Simulation summary

Compound, System, Functional, Remark, "Mo 3d5/2 binding energy (referenced to the Fermi level, calibrated to one measured line) [eV]", Binding energy offset of the molybdenum 3d5/2 photoemission peak from the substrate's own peak [eV], Initial-state term of ΔEB(Mo 3d5/2) relative to the substrate line [eV], "Mo 3d5/2 XPS shift due to final-state effects, measured from the substrate's own peak [eV]"
uncovered (110) face of molybdenum, "surface Mo atom (bonded to 10 Mo, and to 2 C of the adsorbate; level with the adsorbate-free surface's top heavy atom) beside intact adsorbed (2,4-dimethylpentadienyl)(ethylcyclopentadienyl)ruthenium, areal coverage of 0.89 per square nanometer", r2SCAN ΔSCF on r2SCAN+rVV10 geometries, "its lab check passed, but had no case like this; partly dissociated, with a bond stretched by over 18%", 227.60, -0.29, -0.29, 0.00